DFT results

Calculations on bismuth chromite (R3c, No. 161) with r²SCAN yield a volumetric mass density of 8.62 g/cm3, an energy above the lowest-energy combination of other phases of 21 meV/atom and an atomization energy per atom of 4.70 eV per atom. In the lab, BiCrO3 (perovskite, C2/c) shows a density of 8.715 g/cm³ (from unit-cell volume).